Calculated properties

GGA-PBEsol gives SnGe₁₄Si (P3m1) a polycrystalline shear modulus in the Voigt-Reuss-Hill approximation of 42.69 GPa, a Young's modulus (Voigt–Reuss–Hill average) of 105.1 GPa, a second-order elastic constant C11 of 124.9 GPa, a second-order elastic constant C12 of 39.13 GPa and a second-order elastic constant C13 of 29.34 GPa. PET-OMat-S (machine-learned potential) gives RuCuAl (F-43m) a polycrystalline shear modulus in the Voigt-Reuss-Hill approximation of 10.29 GPa, a Young's modulus (Voigt–Reuss–Hill average) of 30.18 GPa, a second-order elastic constant C11 of 157.9 GPa, a second-order elastic constant C12 of 144.8 GPa, a second-order elastic constant C44 of 13.96 GPa and a Hill-averaged Poisson ratio of 0.466. PET-OMat-S (machine-learned potential) gives NbNi₂Zn₃ (P4/mmm) a polycrystalline shear modulus in the Voigt-Reuss-Hill approximation of 43.25 GPa, a Young's modulus (Voigt–Reuss–Hill average) of 118.0 GPa, a second-order elastic constant C11 of 177.8 GPa, a second-order elastic constant C12 of 121.3 GPa, a second-order elastic constant C13 of 139.7 GPa and a second-order elastic constant C33 of 148.2 GPa. PET-MAD-S 1.6 (machine-learned potential) gives Ti6CuGa2 (P-62m) a polycrystalline shear modulus in the Voigt-Reuss-Hill approximation of 57.41 GPa, a Young's modulus (Voigt–Reuss–Hill average) of 147.3 GPa, a second-order elastic constant C11 of 196.8 GPa, a second-order elastic constant C12 of 82.18 GPa, a second-order elastic constant C13 of 79.44 GPa and a second-order elastic constant C33 of 152.1 GPa. optB86b-vdW predicts that La₂PbI₂ (P3̄m1) has a polycrystalline shear modulus in the Voigt-Reuss-Hill approximation of 11.03 GPa, a Young's modulus (Voigt–Reuss–Hill average) of 28.15 GPa, a second-order elastic constant C11 of 46.81 GPa, a second-order elastic constant C12 of 17.36 GPa, a second-order elastic constant C13 of 12.52 GPa and a second-order elastic constant C33 of 23.27 GPa. PET-OMAD-S (machine-learned potential) predicts that LaScLu₂S₆ (Pmn2₁) has a polycrystalline shear modulus in the Voigt-Reuss-Hill approximation of 25.42 GPa, a Young's modulus (Voigt–Reuss–Hill average) of 66.91 GPa, a highest Γ-point phonon frequency of the simulation cell of 322.5 cm⁻¹, a mixing energy relative to LaLuS₃ and ScLuS₃ in the Pnma structure of -0.853 meV per atom, a Hill-averaged Poisson ratio of 0.316 and a polycrystalline longitudinal sound velocity of 4.169 km s⁻¹. HSE gives Ca₃PClBr₂ (P4/mmm) a polycrystalline shear modulus in the Voigt-Reuss-Hill approximation of 26.48 GPa, a Young's modulus (Voigt–Reuss–Hill average) of 65.01 GPa, a second-order elastic constant C11 of 93.11 GPa, a second-order elastic constant C12 of 15.19 GPa, a second-order elastic constant C13 of 13.36 GPa and a second-order elastic constant C33 of 87.81 GPa. GGA-PBEsol gives CsAuO (I4/mmm) a polycrystalline shear modulus in the Voigt-Reuss-Hill approximation of 9.88 GPa, a Young's modulus (Voigt–Reuss–Hill average) of 26.34 GPa, a second-order elastic constant C11 of 45.57 GPa, a second-order elastic constant C12 of 19.23 GPa, a second-order elastic constant C13 of 14.18 GPa and a second-order elastic constant C33 of 49.62 GPa. PET-OMat-S (machine-learned potential) predicts that Sr2La6Li3Mg (I4mm) has a polycrystalline shear modulus in the Voigt-Reuss-Hill approximation of 11.10 GPa, a Young's modulus (Voigt–Reuss–Hill average) of 28.30 GPa, a highest Γ-point phonon frequency of the simulation cell of 289.1 cm⁻¹, a mixing energy relative to SrLa₃Mg₂ and SrLa₃Li₂ in the P4/mmm structure of -1.012 meV per atom, a Hill-averaged Poisson ratio of 0.275 and a polycrystalline longitudinal sound velocity of 2.926 km s⁻¹. PET-OMat-S (machine-learned potential) gives Co₂PtNi₂ (R3̄m) a polycrystalline shear modulus in the Voigt-Reuss-Hill approximation of 101.2 GPa, a Young's modulus (Voigt–Reuss–Hill average) of 258.7 GPa, a second-order elastic constant C11 of 368.4 GPa, a second-order elastic constant C12 of 134.0 GPa, a second-order elastic constant C13 of 96.78 GPa and a second-order elastic constant C33 of 356.8 GPa. PET-MAD-S 1.6 (machine-learned potential) predicts that Zn₅SeTe₄ (Cm) has a polycrystalline shear modulus in the Voigt-Reuss-Hill approximation of 25.43 GPa, a Young's modulus (Voigt–Reuss–Hill average) of 65.01 GPa, a Hill-averaged Poisson ratio of 0.278, a polycrystalline longitudinal sound velocity of 3.853 km s⁻¹, a S-wave velocity of the polycrystalline material of 2.135 km s⁻¹ and a ΘD (elastic) of 235.2 K. PET-MAD-S 1.6 (machine-learned potential) gives FrK₂Ag₂AuBi₂ (C2/m) a polycrystalline shear modulus in the Voigt-Reuss-Hill approximation of 10.17 GPa, a Young's modulus (Voigt–Reuss–Hill average) of 25.89 GPa, a highest Γ-point phonon frequency of the simulation cell of 170.0 cm⁻¹, a mixing energy relative to FrK₂Au₃Bi₂ and FrK₂Ag₃Bi₂ in the R3̄m structure of -6.698 meV per atom, a Hill-averaged Poisson ratio of 0.272 and a polycrystalline longitudinal sound velocity of 2.196 km s⁻¹. PET-OMat-S (machine-learned potential) gives Pd₃PtCd₂ (P4/mmm) a polycrystalline shear modulus in the Voigt-Reuss-Hill approximation of 44.45 GPa, a Young's modulus (Voigt–Reuss–Hill average) of 120.1 GPa, a second-order elastic constant C11 of 177.7 GPa, a second-order elastic constant C12 of 93.42 GPa, a second-order elastic constant C13 of 124.8 GPa and a second-order elastic constant C33 of 170.0 GPa. MACE-MPA-0 (machine-learned potential) predicts that LaAgO (P4/nmm) has a polycrystalline shear modulus in the Voigt-Reuss-Hill approximation of 26.75 GPa, a Young's modulus (Voigt–Reuss–Hill average) of 68.70 GPa, a second-order elastic constant C11 of 98.44 GPa, a second-order elastic constant C12 of 34.27 GPa, a second-order elastic constant C13 of 34.60 GPa and a second-order elastic constant C33 of 76.58 GPa. PET-OMat-S (machine-learned potential) gives Zr₂Nb₂CN (P4mm) a polycrystalline shear modulus in the Voigt-Reuss-Hill approximation of 85.49 GPa, a Young's modulus (Voigt–Reuss–Hill average) of 219.8 GPa, a second-order elastic constant C11 of 291.8 GPa, a second-order elastic constant C12 of 129.9 GPa, a second-order elastic constant C13 of 106.0 GPa and a second-order elastic constant C33 of 271.8 GPa. GGA-PBEsol predicts that RbHgF₂Br (P2₁/m) has a polycrystalline shear modulus in the Voigt-Reuss-Hill approximation of 5.16 GPa, a Young's modulus (Voigt–Reuss–Hill average) of 13.13 GPa, a Hill-averaged Poisson ratio of 0.272, a polycrystalline longitudinal sound velocity of 1.779 km s⁻¹ and a S-wave velocity of the polycrystalline material of 0.996 km s⁻¹. MACE-MPA-0 (machine-learned potential) gives Zr₄AlIn (Amm2) a polycrystalline shear modulus in the Voigt-Reuss-Hill approximation of 49.89 GPa, a Young's modulus (Voigt–Reuss–Hill average) of 128.8 GPa, a mixing energy relative to Zr₂In and Zr₂Al in the P63/mmc structure of 17.34 meV per atom, a Hill-averaged Poisson ratio of 0.291, a polycrystalline longitudinal sound velocity of 5.082 km s⁻¹ and a S-wave velocity of the polycrystalline material of 2.760 km s⁻¹. PET-OMat-S (machine-learned potential) predicts that ZrTa5Mo6 (Immm) has a polycrystalline shear modulus in the Voigt-Reuss-Hill approximation of 50.42 GPa, a Young's modulus (Voigt–Reuss–Hill average) of 139.9 GPa, a Hill-averaged Poisson ratio of 0.387, a polycrystalline longitudinal sound velocity of 4.643 km s⁻¹, a S-wave velocity of the polycrystalline material of 1.991 km s⁻¹ and a ΘD (elastic) of 260.0 K. PET-MAD-S 1.6 (machine-learned potential) predicts that HfTaW₂Si₂ (Fmm2) has a polycrystalline shear modulus in the Voigt-Reuss-Hill approximation of 117.3 GPa, a Young's modulus (Voigt–Reuss–Hill average) of 295.6 GPa and a Hill-averaged Poisson ratio of 0.260. GGA-PBEsol gives SnTaO₃ (C2) a polycrystalline shear modulus in the Voigt-Reuss-Hill approximation of 32.84 GPa, a Young's modulus (Voigt–Reuss–Hill average) of 84.38 GPa, a Hill-averaged Poisson ratio of 0.285, a polycrystalline longitudinal sound velocity of 3.973 km s⁻¹, a S-wave velocity of the polycrystalline material of 2.180 km s⁻¹ and a ΘD (elastic) of 283.0 K. PET-OMat-S (machine-learned potential) gives Fe4GaAl3 (Pmmm) a polycrystalline shear modulus in the Voigt-Reuss-Hill approximation of 66.84 GPa, a Young's modulus (Voigt–Reuss–Hill average) of 176.7 GPa and a Hill-averaged Poisson ratio of 0.322. PET-OMat-S (machine-learned potential) gives K₂ThAu₂Te₄ (C2/m) a polycrystalline shear modulus in the Voigt-Reuss-Hill approximation of 6.59 GPa, a Young's modulus (Voigt–Reuss–Hill average) of 17.43 GPa, a Hill-averaged Poisson ratio of 0.323, a polycrystalline longitudinal sound velocity of 2.000 km s⁻¹, a S-wave velocity of the polycrystalline material of 1.023 km s⁻¹ and a ΘD (elastic) of 103.7 K. SevenNet-0 (machine-learned potential) gives Sc2CoP (Amm2) a polycrystalline shear modulus in the Voigt-Reuss-Hill approximation of 28.96 GPa, a Young's modulus (Voigt–Reuss–Hill average) of 78.97 GPa, a Hill-averaged Poisson ratio of 0.363, a polycrystalline longitudinal sound velocity of 5.492 km s⁻¹, a S-wave velocity of the polycrystalline material of 2.544 km s⁻¹ and a ΘD (elastic) of 333.9 K. EAM (force field) predicts that Co2PdNi3 (C2/m) has a polycrystalline shear modulus in the Voigt-Reuss-Hill approximation of 62.46 GPa, a Young's modulus (Voigt–Reuss–Hill average) of 167.0 GPa, a Hill-averaged Poisson ratio of 0.337, a polycrystalline longitudinal sound velocity of 5.193 km s⁻¹, a S-wave velocity of the polycrystalline material of 2.575 km s⁻¹ and a ΘD (elastic) of 378.3 K. rVV10 gives PdTeO₃ (C2/m) a polycrystalline shear modulus in the Voigt-Reuss-Hill approximation of 32.13 GPa, a Young's modulus (Voigt–Reuss–Hill average) of 78.75 GPa, a highest Γ-point phonon frequency of the simulation cell of 683.3 cm⁻¹ and a Hill-averaged Poisson ratio of 0.226. rVV10 gives CdPSe₂S (C2/m) a polycrystalline shear modulus in the Voigt-Reuss-Hill approximation of 14.06 GPa, a Young's modulus (Voigt–Reuss–Hill average) of 36.47 GPa and a Hill-averaged Poisson ratio of 0.297. GGA-PBEsol gives Na₂TiF₆ (sodium fluorotitanate) (P3̄1m) a polycrystalline shear modulus in the Voigt-Reuss-Hill approximation of 25.01 GPa, a Young's modulus (Voigt–Reuss–Hill average) of 63.58 GPa, a second-order elastic constant C11 of 72.54 GPa, a second-order elastic constant C12 of 27.09 GPa, a second-order elastic constant C13 of 35.24 GPa and a second-order elastic constant C33 of 78.21 GPa. PET-OMat-S (machine-learned potential) gives NbW₂Rh₃Al₆ (Cmmm) a polycrystalline shear modulus in the Voigt-Reuss-Hill approximation of 64.87 GPa, a Young's modulus (Voigt–Reuss–Hill average) of 172.8 GPa, a highest Γ-point phonon frequency of the simulation cell of 342.6 cm⁻¹, a mixing energy relative to NbRhAl₂ and WRhAl₂ in the P4/mmm structure of 1.864 meV per atom, a Hill-averaged Poisson ratio of 0.332 and a polycrystalline longitudinal sound velocity of 5.438 km s⁻¹. SevenNet-0 (machine-learned potential) predicts that RuTlF₆ (R3̄m) has a polycrystalline shear modulus in the Voigt-Reuss-Hill approximation of 6.52 GPa, a Young's modulus (Voigt–Reuss–Hill average) of 17.49 GPa, a second-order elastic constant C11 of 34.38 GPa, a second-order elastic constant C12 of 18.19 GPa, a second-order elastic constant C13 of 10.50 GPa and a second-order elastic constant C33 of 24.21 GPa. PET-OMat-S (machine-learned potential) gives Mo₂As₃P (P1) a polycrystalline shear modulus in the Voigt-Reuss-Hill approximation of 91.13 GPa, a Young's modulus (Voigt–Reuss–Hill average) of 225.3 GPa, a highest Γ-point phonon frequency of the simulation cell of 376.8 cm⁻¹, a mixing energy relative to MoP₂ and MoAs₂ in the Cmc21 structure of 16.75 meV per atom, a Hill-averaged Poisson ratio of 0.236 and a polycrystalline longitudinal sound velocity of 5.949 km s⁻¹. HSE predicts that Rb₂AsOF₅ (I4mm) has a polycrystalline shear modulus in the Voigt-Reuss-Hill approximation of 7.48 GPa, a Young's modulus (Voigt–Reuss–Hill average) of 19.69 GPa, a second-order elastic constant C11 of 28.22 GPa, a second-order elastic constant C12 of 12.85 GPa, a second-order elastic constant C13 of 12.99 GPa and a second-order elastic constant C33 of 26.64 GPa. PET-OMat-S (machine-learned potential) gives Pt₃Pd₂ (I4/mmm) a polycrystalline shear modulus in the Voigt-Reuss-Hill approximation of 42.59 GPa, a Young's modulus (Voigt–Reuss–Hill average) of 119.7 GPa, a second-order elastic constant C11 of 295.3 GPa, a second-order elastic constant C12 of 149.8 GPa, a second-order elastic constant C13 of 192.0 GPa and a second-order elastic constant C33 of 242.1 GPa.